- GaAlO3 (Pm-3m): PBE mass density 4.835 g/cm^3, mean nearest-neighbour (NN) spacing 1.991 Å, lattice constant a 3.677 Å, mean Ga-site bond distance (CN = 12) 2.600 Å
- cubic Pt3Al, in the unit cell of Pt3Ni: PET-OMat-S (machine-learned potential) (remark: without LO-TO splitting) highest optical phonon frequency at Γ 223 cm-1